Simulation summary

CuMn3I8 in C2/m by r²SCAN+U+rVV10 → Js 0.41 T, spin polarisation at the Fermi level 100 %
tetragonal CrFe4Ti5 in P4/mmm by r2SCAN → Js 0.13 T, spin polarisation at the Fermi level -52 %
CaMnIn5 in P4/mmm by r2SCAN → Js 0.24 T, spin polarisation at the Fermi level -7 %
CsCeF6 in P42/m by r2SCAN → Js 0.070 T
TiMnB in P-62m by r2SCAN → Js 0.59 T, spin polarisation at the Fermi level 9 %
orthorhombic Ni2Rh in Cmcm by r2SCAN → Js 0.88 T, spin polarisation at the Fermi level -69 %
orthorhombic AgGaLa3 in Cmcm by r2SCAN → Js 0.12 T, spin polarisation at the Fermi level 15 %
orthorhombic NiPt5V2 in Pbam by r2SCAN → Js 0.23 T, spin polarisation at the Fermi level 84 %